Calculated properties

* 4H-ZnS (P63mc), holes: HSE06 with spin–orbit coupling S (600 K, doping 1e+18 cm⁻³) 661 μV/K, S (600 K, doping 1e+19 cm⁻³) 463 μV/K, S (600 K, doping 1e+20 cm⁻³) 271 μV/K, S (600 K, doping 1e+21 cm⁻³) 108 μV/K